Calculated properties

| Compound | System | Functional | Remark | Result |
|---|---|---|---|---|
| oxygen vacancy in Pt(111)/a-HfO2/Pt(111) stack | 4-fold Hf-coordinated site in a-HfO2, 3.7 Å from the electrode's outermost plane at interface 2, 9.9×10¹³ cm⁻² | hybrid DFT (HSE06) | one site in one model; includes another atom's leaving its site; includes a wider rearrangement of the stack; run without spin; not checked against measurements | E^f at EF of the metal electrode, vs. O2 molecules 2.11 eV; ΔE_scav for O from this site to an interstitial position in the bulk-like part of the electrode (< 0 favourable) 3.07 eV; segregation energy of this site's O to the nearer interface (negative = segregation favored) 0.91 eV |
| F substituting for N in a TiN(001)/monoclinic HfO2(010)/TiN(001) stack carrying 3.7 extra O atoms per nm² | electrode surface layer at interface 1, local coordination 5×Ti, areal concentration 9.4×10¹³ cm⁻² | DFT (r2SCAN) | one site in one model; not checked against measurements | defect formation energy at the electrode Fermi level, referenced to F2 and N2 molecules -2.02 eV |
| O vacancy in a stack of monoclinic HfO2(010) sandwiched between W(110) electrodes | within the monoclinic HfO2 layer, d = 7.0 Å from the electrode's outermost plane, interface 2, 3 Hf neighbours, 9.4×10¹³ cm^-2 | LAK | one site in one model; includes a wider rearrangement of the stack; far spins add noise; not checked against measurements | E^f at EF of the metal electrode, vs. O2 molecules 6.84 eV; ΔE_scav for O from this site to an interstitial position in the bulk-like part of the electrode (< 0 favourable) 7.64 eV; segregation energy of this site's O to the nearer interface (negative = segregation favored) 2.56 eV |
| substitutional N at the O site in an amorphous SiO2 stack between Ru(0001) electrodes with 1.1 extra O/nm² | 2-fold Si-coordinated site in a-SiO2, 6.9 Å from the electrode's outermost plane at interface 1, 10.5×10¹³ cm⁻² | LAK | one site in one model; not checked against measurements | defect formation energy at the electrode Fermi level, referenced to N2 and O2 molecules 4.93 eV |
| Al_Si in the Mo(110)/a-SiO2/Mo(110) stack with 1.8 excess O per nm² | 4-fold O-coordinated site in a-SiO2, 6.6 Å from the electrode's outermost plane at interface 1, 8.9×10¹³ cm⁻² | DFT (r2SCAN) | one site in one model; includes a wider rearrangement of the stack; a lone defect's would differ; not checked against measurements | formation energy at the electrode's Fermi level (against fcc Al and Si) -0.57 eV |
| Al on Zr's site in a stack of orthorhombic Hf0.5Zr0.5O2 between W(001) electrodes with 6.0 more O per nm² | 7.5×10¹³ defects/cm² in orthorhombic Hf0.5Zr0.5O2, on a site with 7 O neighbors, 8.1 Å from the electrode's surface plane at interface 1 | hybrid DFT (HSE06) | one site in one model; a hybrid's energy for a metal is a doubtful reference; not checked against measurements | E_form at the electrode's EF, chemical potentials from fcc Al and hcp Zr 2.32 eV |
| an O vacancy in a stack of monoclinic ZrO2(010) between TiN(001) electrodes with 5.5 more O per nm² | 9.4 Å from the electrode's outer plane at interface 2, in the monoclinic ZrO2, at a site bonded to 3 Zr, 9.2×10¹³ per cm² | DFT (r2SCAN) | one site in one model; a lone defect's would differ; not checked against measurements | E^f at EF of the metal electrode, vs. O2 molecules 5.93 eV; E(O in the electrode on an inner N site, that N displaced towards or into the interface) − E(O at this site) 5.06 eV; ΔE(O at this site + existing V_N in electrode → O on the N site), negative if downhill 1.07 eV; segregation energy of this site's O to the nearer interface (negative = segregation favored) 4.06 eV |
| extra H atom at an interstitial site in an Pt(111)/a-ZrO2/Pt(111) sandwich | z = 7.8 Å from the electrode's outer plane, interface 2, within a-ZrO2, 9.9×10¹³ cm⁻² | hybrid DFT (HSE06) | one site in one model; includes a wider rearrangement of the stack; run without spin; only one void was searched; not checked against measurements | E^f at EF of the metal electrode, vs. H2 molecules -1.45 eV |
| C on O's site in a stack of amorphous HfO2 and amorphous SiO2 between TiN(001) electrodes with 1.7 more O per nm² | 2.1 Å from the outermost electrode plane at interface 1 (with a-HfO2), site bonded to 2 Hf and 1 Ti, 8.6×10¹³ cm⁻² | hybrid DFT (HSE06) | one site in one model; includes a wider rearrangement of the stack; not checked against measurements | formation energy for an electron chemical potential equal to the electrode Fermi level, using graphite and gas-phase O2 molecules as references 6.97 eV |
| C on O's site in a stack of amorphous Ta2O5 between TiN(001) electrodes with 5.2 more O per nm² | in the electrode's outer plane at interface 1, at a site bonded to 1 Ta + 1 Ti, 8.6×10¹³ per cm² | DFT (PBEsol) | one site in one model; the defect moves or rebonds away from this site; includes a wider rearrangement of the stack; not checked against measurements | formation energy for an electron chemical potential equal to the electrode Fermi level, using graphite and gas-phase O2 molecules as references 5.62 eV |
| N_O substitutional defect in an Ru(0001)/amorphous Al2O3/Ru(0001) metal-insulator-metal stack | 3-fold Al-coordinated site in a-Al2O3, 8.4 Å from the electrode's outermost plane at interface 1, 10.5×10¹³ cm⁻² | LAK | one site in one model; includes a wider rearrangement of the stack; a lone defect's would differ; not checked against measurements | defect formation energy at the electrode Fermi level, referenced to N2 and O2 molecules 3.49 eV |
| oxygen vacancy in TaN(001)/a-SiO2/TaN(001) stack with 4.0 extra O atoms per nm² | interface 2, 2.0 Å from the electrode's outermost plane, site bonded to 1 Si and 1 Ta, 8.0×10¹³ /cm² | DFT (r2SCAN) | one site in one model; not checked against measurements | E^f at EF of the metal electrode, vs. O2 molecules 5.74 eV; segregation energy of this site's O to the nearer interface (negative = segregation favored) 2.00 eV |
| N vacancy in TaN(001)/a-Al2O3/TaN(001) | at interface 1, in the electrode monolayer next to the oxide, with 1 Al–defect and 5 Ta–defect bonds, 8.0×10¹³ cm⁻² | DFT (r2SCAN) | one site in one model; includes a wider rearrangement of the stack; not checked against measurements | E^f at EF of the metal electrode, vs. N2 molecules 2.79 eV |
| Al_Hf substitutional defect in an Ru(0001)/amorphous HfO2/Ru(0001) metal-insulator-metal stack | interface 1, 2.6 Å from the electrode's outermost plane, site bonded to 5 O and 3 Ru, 10.5×10¹³ /cm² | LAK | one site in one model; includes another atom's leaving its site; includes a wider rearrangement of the stack; far spins add noise; not checked against measurements | E_form at the electrode's EF, chemical potentials from fcc Al and hcp Hf 1.37 eV |
| substitutional Cl at the O site in an amorphous Al2O3 stack between W(110) electrodes with 6.2 extra O/nm² | interface 1, 1.8 Å from the electrode's outermost plane, site bonded to 1 Al and 3 W, 8.8×10¹³ /cm² | LAK | one site in one model; the defect moves or rebonds away from this site; includes a wider rearrangement of the stack; not checked against measurements | defect formation energy at the electrode Fermi level, referenced to Cl2 and O2 molecules 3.83 eV |
| substitutional C on the O site in the Ti3AlC(001)/m-HfO2(001)/Ti3AlC(001) metal–insulator–metal stack | interface 1, 1.5 Å from the electrode's outermost plane, site bonded to 2 Hf and 1 Ti, 7.5×10¹³ /cm² | DFT (PBEsol) | one site in one model; the defect moves or rebonds away from this site; not checked against measurements | formation energy for an electron chemical potential equal to the electrode Fermi level, using graphite and gas-phase O2 molecules as references 4.49 eV |